First-principles data

With r²SCAN, we obtain for CrGa2S4 (P-3m1) a D(E) averaged from about 0.2 eV below to about 0.2 eV above E<sub>F</sub> of 0.507 states/eV per atom, a spin polarisation near the Fermi level of 78.12 % and a largest on-site spin moment of 3.640 μB.

Calculations on TaIr2Cu (I4/mmm) (-0.8% biaxial strain in the (001) plane) with PBEsol yield a D(E) averaged from about 0.2 eV below to about 0.2 eV above E<sub>F</sub> of 0.559 states/eV per atom, an average band velocity magnitude at E<sub>F</sub> of 5.289 10⁵ m/s, an energy relative to the unstrained structure of 1.481 meV atom⁻¹ and an average in-plane stress (σ<sub>xx</sub> + σ<sub>yy</sub>)/2 (tensile > 0) of -2.114 GPa.

With PBEsol, we obtain for tetragonal FeCu<sub>4</sub>S<sub>4</sub> (#121) a D(E) averaged from about 0.2 eV below to about 0.2 eV above E<sub>F</sub> of 0.340 states/eV per atom, a spin polarisation near the Fermi level of 87.40 % and a largest on-site spin moment of 2.898 μB.

With LDA, we obtain for TaNb5Co2 (I4/mmm) a D(E) averaged from about 0.2 eV below to about 0.2 eV above E<sub>F</sub> of 1.105 states/eV per atom.

Calculations on Ti2FeIr2PdAl2 (P-4m2) (-2% biaxial strain in the (001) plane) with PBEsol yield a D(E) averaged from about 0.2 eV below to about 0.2 eV above E<sub>F</sub> of 0.422 states/eV per atom, a spin polarisation near the Fermi level of -8.13 %, a largest on-site spin moment of 0.425 μB, an energy relative to the unstrained structure of 3.662 meV atom⁻¹ and an average in-plane stress (σ<sub>xx</sub> + σ<sub>yy</sub>)/2 (tensile > 0) of -1.633 GPa.

With PBEsol+SOC, we obtain for VGe (P213) a D(E) averaged from about 0.2 eV below to about 0.2 eV above E<sub>F</sub> of 0.536 states/eV per atom.

Calculations on monoclinic Ni<sub>3</sub>Sn<sub>4</sub> (#12) (external pressure of 5 GPa) with TPSS yield a D(E) averaged from about 0.2 eV below to about 0.2 eV above E<sub>F</sub> of 0.385 states/eV per atom.

With r²SCAN, we obtain for ZrIn2Ga (I4/mmm) a D(E) averaged from about 0.2 eV below to about 0.2 eV above E<sub>F</sub> of 0.277 states/eV per atom and an average band velocity magnitude at E<sub>F</sub> of 7.925 10⁵ m/s.

With LDA, we obtain for NiIn (P6/mmm) (on the lattice of CuIn) a D(E) averaged from about 0.2 eV below to about 0.2 eV above E<sub>F</sub> of 0.566 states/eV per atom and a largest on-site spin moment of 0.000 μB.

Calculations on hexagonal Ta<sub>2</sub>As (#189) with HSE06 yield a D(E) averaged from about 0.2 eV below to about 0.2 eV above E<sub>F</sub> of 0.349 states/eV per atom.

Calculations on tetragonal Pd<sub>4</sub>Ag<sub>3</sub> (#139) (constrained to the Au<sub>4</sub>Ag<sub>3</sub> lattice) with HISS yield a D(E) averaged from about 0.2 eV below to about 0.2 eV above E<sub>F</sub> of 0.379 states/eV per atom.

Calculations on cubic AgSn<sub>2</sub> (#225) ((111) biaxial strain, ε = +0.8%) with HSE06 (remark: doubtful) yield a D(E) averaged from about 0.2 eV below to about 0.2 eV above E<sub>F</sub> of 0.487 states/eV per atom and an average band velocity magnitude at E<sub>F</sub> of 11.21 10⁵ m/s.

Calculations on cubic MgZrRu<sub>4</sub> (#216) (constrained to the MgZrFe<sub>4</sub> lattice) with r²SCAN yield a D(E) averaged from about 0.2 eV below to about 0.2 eV above E<sub>F</sub> of 0.893 states/eV per atom.

With HSE06, we obtain for hexagonal ScC<sub>2</sub> (#191) a D(E) averaged from about 0.2 eV below to about 0.2 eV above E<sub>F</sub> of 0.238 states/eV per atom and an average band velocity magnitude at E<sub>F</sub> of 8.682 10⁵ m/s.

With HSE03, we obtain for hexagonal V<sub>4</sub>In<sub>3</sub> (#191) (remark: not the ground state; doubtful) a D(E) averaged from about 0.2 eV below to about 0.2 eV above E<sub>F</sub> of 0.790 states/eV per atom.

With r²SCAN, we obtain for tetragonal PdIrGe (#129) a D(E) averaged from about 0.2 eV below to about 0.2 eV above E<sub>F</sub> of 0.624 states/eV per atom, a direction-averaged Drude plasma frequency of 4.733 eV, a bare in-plane plasma frequency ω<sub>p</sub>,ab of 4.920 eV, a Drude plasma frequency for light polarized along c of 4.335 eV, a ⟨ρλ⟩ (orientational average) of 10.58 10⁻¹⁶ Ω m² and an in-plane ρλ product of 10.16 10⁻¹⁶ Ω m².